Simulation summary

Compound  System  Method  Remark  Result
amorphous Al2O3 with 7.2 OH per nm²  C atom (in CH3; bonded to 3 H, and to Al of the surface) of reacted AlMe3 (split into C2H6Al (on O) and CH3 (on Al)), coverage 0.90 per nm²  r2SCAN ΔSCF on r2SCAN+rVV10 geometries  its lab check passed, but had no case like this; one small patch, and a learned potential made the glass; the surface is metastable, as it has a lower form; other products may be lower  core-level C 1s binding energy (from the vacuum level of the adsorbate-free surface, calibrated to one measured line) 287.64 eV
bare Ru(0001) slab  C atom (bonded to 2 H and 2 C) of intact adsorbed 3-hexyne, θ = 0.99 nm⁻²  RPBE ΔSCF on r2SCAN+rVV10 geometries  its lab check passed, but had no case like this  core-level C 1s binding energy (from the Fermi level, calibrated to one measured line) 284.65 eV
clean a-InGaZnO4 slab  C atom (bonded to 2 H, C and Zn, and to Zn of the surface) of intact adsorbed ZnEt2, θ = 0.86 nm⁻²  PBEsol ΔSCF on r2SCAN+rVV10 geometries  its lab check passed, but had no case like this; one small patch, and a learned potential made the glass; at best metastable, as a reacted form is lower  core-level C 1s binding energy (from the vacuum level of the adsorbate-free surface, calibrated to one measured line) 290.34 eV
bare Mo(110) slab  C atom (bonded to 2 H and 2 C; one of 2 alike) of intact adsorbed Ru(EtCp)2, θ = 0.89 nm⁻²  r2SCAN ΔSCF on r2SCAN+rVV10 geometries  its lab check passed, but had no case like this; partly dissociated, with a bond stretched by over 18%  core-level C 1s binding energy (from the Fermi level, calibrated to one measured line) 285.51 eV
NH2/NH-terminated a-Si3N4 (4.3 NH2 nm⁻², 4.3 NH nm⁻²)  C atom (bonded to 3 H and Al; one of 2 alike) of intact adsorbed AlMe2(OiPr), θ = 0.86 nm⁻²  HSE06 ΔSCF on r2SCAN+rVV10 geometries  its lab check passed, but had no case like this; one small patch, and a learned potential made the glass; the surface is metastable, as it has a lower form  core-level C 1s binding energy (from the vacuum level of the adsorbate-free surface, calibrated to one measured line) 287.45 eV
(101) face of alpha-cristobalite SiO2 carrying 4.9 hydroxyls per square nanometre as single silanols  C atom (in a molecule with no bond to the surface; bonded to 3 H and C; one of 3 alike) of intact adsorbed tBuCOOH, θ = 0.61 nm⁻²  r2SCAN ΔSCF on r2SCAN+rVV10 geometries  its lab check passed, but had no case like this  core-level C 1s binding energy (from the vacuum level of the adsorbate-free surface, calibrated to one measured line) 290.58 eV
clean (-111)-oriented monoclinic HfO2 surface  C atom (bonded to 3 H and In, and to Hf of the surface) of intact adsorbed InMe3, θ = 0.76 nm⁻²  r2SCAN ΔSCF on r2SCAN+rVV10 geometries  its lab check passed, but had no case like this  core-level C 1s binding energy (from the vacuum level of the adsorbate-free surface, calibrated to one measured line) 288.58 eV
p(2×2) asymmetric-dimer reconstruction of clean Si(100)  C atom (bonded to O and W; C-O 1.14 Å, C-W 2.06 Å; one of 3 alike) of intact adsorbed W(CO)6, θ = 0.85 nm⁻²  HSE06 ΔSCF on r2SCAN+rVV10 geometries  its lab check passed, but had no case like this; at best metastable, as a reacted form is lower; less sure, as electrons probably drifted into a level that the hole pulls down  core-level C 1s binding energy (from the vacuum level of the adsorbate-free surface, calibrated to one measured line) 292.51 eV
bare Cu(111) slab  C atom (bonded to 3 H and N; one of 4 alike) of intact adsorbed SiMe2(NMe2)2, θ = 1.14 nm⁻²  RPBE ΔSCF on r2SCAN+rVV10 geometries  its lab check passed, but had no case like this; the hole is probably overscreened in this small cell  core-level C 1s binding energy (from the Fermi level, calibrated to one measured line) 285.87 eV
clean TiN(100) surface  C atom (bonded to 3 H and Al, and to Ti of the surface) of intact adsorbed AlMe2Cl, θ = 0.86 nm⁻²  r2SCAN ΔSCF on r2SCAN+rVV10 geometries  its lab check passed, but had no case like this  core-level C 1s binding energy (from the Fermi level, calibrated to one measured line) 284.48 eV
clean RuAl(110) surface  C atom (bonded to H, 2 C and Mg; one of 4 alike) of intact adsorbed MgCp2, θ = 1.00 nm⁻²  RPBE ΔSCF on r2SCAN+rVV10 geometries  its lab check passed, but had no case like this; partly dissociated, with a bond stretched by over 18%; at best metastable, as a reacted form is lower  core-level C 1s binding energy (from the Fermi level, calibrated to one measured line) 284.07 eV
gaseous N,N'-di-tert-butylacetamidine (HtBu-amd)  C atom (bonded to N and 3 C; C-N 1.46 Å, C-C 1.53 to 1.54 Å), in the isolated-molecule limit  HSE06 ΔSCF on r2SCAN+rVV10 geometries  -  core-level C 1s binding energy (from the vacuum level, calibrated to one measured line) 291.00 eV; core-level C 1s binding-energy shift (relative to C bonded to 4 H in gaseous CH4) 0.16 eV